DFT results

crystal & space group & functional & result \\
\hline
rhombohedral Ba$_{3}$Bi(BO$_{3}$)$_{3}$ & R$\bar{3}$, #148 & DFT (r2SCAN) & energy above hull 0.0 meV/atom; cohesive energy 6.01 eV/atom; density 5.64 g/cm³; formation energy with spin-orbit coupling -2.696 eV/atom \\
rhombohedral Sr$_{4}$S$_{3}$ & R$\bar{3}$m, #166 & r2SCAN+rVV10 & interband ε2 (0.5 eV) 18; interband ε2 (0.75 eV) 7.1; interband ε2 (1 eV) 3.3; interband ε2 (1.25 eV) 2.3; interband ε2 (1.5 eV) 1.8; interband ε2 (2 eV) 1.4 \\
orthorhombic Ho$_{3}$Pt & Pnma, #62 & DFT (r2SCAN) & net spin moment without 4f moments (with spin-orbit coupling) 0.48 μB per formula unit \\
tetragonal EuCoGeN & P4/nmm, #129 & DFT (r2SCAN) & formation energy -0.69 eV per atom \\
tetragonal InGa$_{4}$ & I4/mmm, #139 & DFT (r2SCAN) & density 6.41 g/cm³ \\
tetragonal Mg$_{4}$NiBi$_{2}$ & I4/mcm, #140 & DFT (r2SCAN) & plasma frequency 3.35 eV; rms Fermi velocity 4.58 ×10⁵ m/s; resistivity times mean free path 23.2 ×10⁻¹⁶ Ω m²; lowest plasma frequency 3.22 eV; highest plasma frequency 3.41 eV; resistivity times mean free path along best axis 22.5 ×10⁻¹⁶ Ω m² \\
orthorhombic Ca$_{2}$AgGa$_{3}$ & Fmmm, #69 & DFT (r2SCAN) & permittivity at 633 nm (ε1) -4.6; permittivity at 633 nm (ε2) 17 \\
La2GeBrCl & P3m1 & r2SCAN+rVV10 & mean electron effective mass 0.42 electron masses \\